According to r²SCAN+D3(BJ), GaAlTa6P (P-6) has a ΔEf of -0.5 eV/atom.
According to r²SCAN, ordered In0.6Al0.4P0.6Sb0.4 (Imm2) has a volume of 27 Å^3/atom.
According to LDA, HfVSi4C6 (Cm) (remark: doubtful: it includes the strain energy of another functional's geometry) has a ΔEf of 0.0 eV/atom.
According to HSE06, chalcopyrite GaAgTe2 (+1% uniaxial strain along [110]) has an average electron effective mass of 0.10 mₑ.
At the WC level, Ga2MoTi3 (Cmmm) shows a volume of 15 Å^3/atom.
According to r²SCAN+D3(BJ), GeSbSe (C2/m) has a ΔEf of -0.1 eV/atom.
According to PBEsol+SOC, CeK3As2S8 (P2_1/c) (on the lattice of K3CeP2S8) has a magnetization M of 0.1 μ_B/atom.
At the r²SCAN level, Sn2AuSr (Cmcm) (-2% uniaxial strain along [100]) shows a length of lattice vector a of 4.614 Å, a lattice parameter b of 20.30 Å, a c-axis length of 4.687 Å, a mass density of 7.898 g/cm^3, an average nearest-neighbor distance ⟨dNN⟩ of 2.928 Å and a d_min(Au–first shell) of 2.675 Å.